## intermetallic HfV2Mn3 in P4/mmm
DFT (r2SCAN) results
remark: doubtful
net magnetic moment: 0.53 μB/atom

## barium silver bismuth selenide BaAgBiSe3 in P2_1/m
DFT (r2SCAN) results
remark: doubtful
hole mass (harmonic mean over directions): 0.968 m_e

## beta-NaS, under biaxial strain of +3% in the (0001) plane, other dimensions fixed
PBE0@PBE results
theoretical band gap: 3.15 eV

## intermetallic TaMo2 in Cmme
DFT-PBEsol results
density of states within about 0.2 eV of the Fermi level: 0.556 states/eV per atom
Drude plasma energy (mean over directions): 6.942 eV
resistivity times mean free path, ρλ (mean over directions): 8.234 10⁻¹⁶ Ω m²

## intermetallic VRuPtAu in Pmmm, (100) in-plane biaxial strain of -1.5%
SOGGA results
net magnetic moment: 0.12 μB/atom

## CuC4N3 in Ima2, keeping the AgC4N3 lattice
r2SCAN+D3(BJ) results
lowest optical phonon at the zone centre (negative if imaginary): 59.43 cm⁻¹

## AsNS2F6 in C2/m, under an applied pressure of 1 GPa
r2SCAN+D3(BJ) results
theoretical band gap: 2.58 eV

## intermetallic Nb4Ru in I4/m
PET-MAD-S 1.6 (machine-learned potential) results
elastic constant C44: 47.75 GPa
Poisson's ratio (Hill average): 0.327
longitudinal speed of sound in a polycrystal: 4.872 km/s
transverse speed of sound in a polycrystal: 2.470 km/s
elastic Debye temperature: 319.6 K
experiment: Nb0.8Ru0.2 (alloy, Im-3m): Debye temperature 330 K

## MgZnSiO4 in Imma
DFT-PBEsol results
volume: 9.6 Å³/atom

## InAsO4 in I-4, keeping the InPO4 lattice
DD-r2SCANH results
theoretical smallest direct gap: 7.200 eV

## lanthanum zinc nitride La3ZnN in P4/mmm
DFT (r2SCAN) results
volume: 24.5 Å³/atom

## intermetallic Ni3In2Ag in P6/mmm
DFT (r2SCAN) results
formation energy: 0.05 eV/atom